SrTi4Zn (P-3m1, no. 164), no spin by r²SCAN+rVV10 -> theoretical band gap 0.00 eV